{"compound": "dimer-reconstructed Ge(100)-(2×1) surface with each dimer atom capped by one Cl", "system": "etch step Br(g) → Br (on the site's own Ge), with none of the surface's bonds parted (the first reaction of Br• near the Ge-Ge dimer bond of (*Ge)2(*GeCl)GeCl), cell area 1.28 nm²", "method": "r2SCAN+rVV10", "remark": "its electronic state is in doubt", "bond length of the newly formed Ge–Br bond in the product state [Å]": 2.40}